## Ge (Fd-3m) with Bi on 3.12% of the Ge sites (1.4×10²¹ cm⁻³), periodic array of neutral dopants, at the undoped r2SCAN lattice, no spin-orbit coupling, conduction band edge taken at L
HSE06 on r²SCAN geometries results
remark: not checked against measurements
cell volume times rms matrix element of the dopant potential between conduction states separated by 1.11 Å⁻¹ and lying 0.03 eV from the band edge: 50 eV Å³

## nitrogen-doped 3C-SiC (F-43m) with [N_C] = 4.5×10²⁰ cm⁻³ (0.926% of that sublattice), periodic array of neutral dopants, at the undoped r2SCAN lattice, no spin-orbit coupling
r2SCAN results
remark: not checked against measurements
cell volume times rms matrix element of the dopant potential between conduction states separated by 1.44 Å⁻¹ and lying 0.00 eV from the band edge: 44 eV Å³

## R3m InGaZnO4 with 25% of the Ga atoms replaced by Al (3.1×10²¹ cm⁻³), crystal with Ga and Zn in separate layers, periodic array of neutral dopants, at the undoped r2SCAN lattice, no spin-orbit coupling
r2SCAN results
remark: not checked against measurements
cell volume times rms matrix element of the dopant potential between conduction states separated by 1.12 Å⁻¹ and lying 2.69 eV from the band edge: 23 eV Å³

## Hf-doped SnO2 (P42/mnm, 3.12% of Sn sites substituted, 8.6×10²⁰ cm⁻³), periodic array of neutral dopants, at the undoped r2SCAN lattice, no spin-orbit coupling
LAK on r²SCAN geometries results
remark: not checked against measurements
cell volume times rms matrix element of the dopant potential between conduction states separated by 0.66 Å⁻¹ and lying 1.28 eV from the band edge: 61 eV Å³

## Si3Ge (P-4m2) with Sn on 6.25% of the Ge sites (7.5×10²⁰ cm⁻³), ordered alloy, periodic array of neutral dopants, at the undoped r2SCAN lattice, no spin-orbit coupling
TASK on r²SCAN geometries results
remark: not checked against measurements
cell volume times rms matrix element of the dopant potential between conduction states separated by 0.57 Å⁻¹ and lying 0.21 eV from the band edge: 2 eV Å³

## InGaZnO4:Sn (R3m) at a doping concentration of 7.7×10²⁰ cm⁻³ (6.25% of Ga replaced), crystal with Ga and Zn in separate layers, periodic array of neutral dopants, at the undoped r2SCAN lattice, no spin-orbit coupling
TASK on r²SCAN geometries results
remark: not checked against measurements
cell volume times rms matrix element of the dopant potential between conduction states separated by 0.60 Å⁻¹ and lying 1.09 eV from the band edge: 190 eV Å³

## ZnO:Sr (P63mc, [Sr] = 2.6×10²¹ cm⁻³, 6.25% of Zn sites), periodic array of neutral dopants, at the undoped r2SCAN lattice, no spin-orbit coupling
HSE06 on r²SCAN geometries results
remark: not checked against measurements
cell volume times rms matrix element of the dopant potential between conduction states separated by 0.60 Å⁻¹ and lying 1.05 eV from the band edge: 67 eV Å³

## antimony-doped germanium (Fd-3m) with a substitutional dopant concentration of 6.8×10²⁰ cm⁻³ (1.56 at.%), periodic array of neutral dopants, at the undoped r2SCAN lattice, no spin-orbit coupling, conduction band edge taken at L
TASK on r²SCAN geometries results
remark: not checked against measurements
cell volume times rms matrix element of the dopant potential between conduction states separated by 0.96 Å⁻¹ and lying 0.02 eV from the band edge: 5 eV Å³

## Al-doped β-Ga2O3 (C2/m, 4.17% of Ga sites substituted, 1.6×10²¹ cm⁻³), periodic array of neutral dopants, site beside 6 O, at the undoped r2SCAN lattice, site symmetry m, no spin-orbit coupling
TASK on r²SCAN geometries results
remark: not checked against measurements; another form is close in energy, and other methods may prefer it
cell volume times rms matrix element of the dopant potential between conduction states separated by 0.67 Å⁻¹ and lying 1.21 eV from the band edge: 25 eV Å³

## Ta-doped SnO2 (P42/mnm, 3.12% of Sn sites substituted, 8.6×10²⁰ cm⁻³), periodic array of neutral dopants, at the undoped r2SCAN lattice, no spin-orbit coupling
HSE06 on r²SCAN geometries results
remark: not checked against measurements
cell volume times rms matrix element of the dopant potential between conduction states separated by 0.66 Å⁻¹ and lying 1.28 eV from the band edge: 20 eV Å³

## R3m InGaZnO4 with 25% of the Zn atoms replaced by Mg (3.1×10²¹ cm⁻³), crystal with Ga and Zn in separate layers, periodic array of neutral dopants, at the undoped r2SCAN lattice, no spin-orbit coupling
r2SCAN results
remark: not checked against measurements
cell volume times rms matrix element of the dopant potential between conduction states separated by 1.12 Å⁻¹ and lying 2.69 eV from the band edge: 10 eV Å³

## ZnO:Ge (P63mc, [Ge] = 1.2×10²¹ cm⁻³, 2.78% of Zn sites), periodic array of neutral dopants, at the undoped r2SCAN lattice, no spin-orbit coupling
TASK on r²SCAN geometries results
remark: not checked against measurements
cell volume times rms matrix element of the dopant potential between conduction states separated by 0.60 Å⁻¹ and lying 1.05 eV from the band edge: 130 eV Å³

## B-doped β-Ga2O3 (C2/m, 4.17% of Ga sites substituted, 1.6×10²¹ cm⁻³), periodic array of neutral dopants, site beside 4 O, at the undoped r2SCAN lattice, site symmetry m, no spin-orbit coupling
r2SCAN results
remark: not checked against measurements; another form is close in energy, and other methods may prefer it
cell volume times rms matrix element of the dopant potential between conduction states separated by 0.67 Å⁻¹ and lying 1.21 eV from the band edge: 62 eV Å³

## bulk GaAs (F-43m) in which Si substitutes for 6.25% of the Ga (N_Si = 1.4×10²¹ cm⁻³), periodic array of neutral dopants, at the undoped r2SCAN lattice, no spin-orbit coupling
HSE06 on r²SCAN geometries results
remark: not checked against measurements
cell volume times rms matrix element of the dopant potential between conduction states separated by 1.11 Å⁻¹ and lying 0.41 eV from the band edge: 39 eV Å³

## Si3Ge (P-4m2) containing 1.5×10²¹ As atoms/cm³ in place of 12.5% of the Ge atoms, ordered alloy, periodic array of neutral dopants, at the undoped r2SCAN lattice, no spin-orbit coupling
HSE06 on r²SCAN geometries results
remark: not checked against measurements
cell volume times rms matrix element of the dopant potential between conduction states separated by 1.14 Å⁻¹ and lying 0.20 eV from the band edge: 67 eV Å³

## crystalline Si3Ge (P-4m2) with 7.5×10²⁰ cm⁻³ of C impurities at 6.25% Ge-site occupancy, ordered alloy, periodic array of neutral dopants, at the undoped r2SCAN lattice, no spin-orbit coupling
HSE06 on r²SCAN geometries results
remark: not checked against measurements
cell volume times rms matrix element of the dopant potential between conduction states separated by 0.57 Å⁻¹ and lying 0.21 eV from the band edge: 14 eV Å³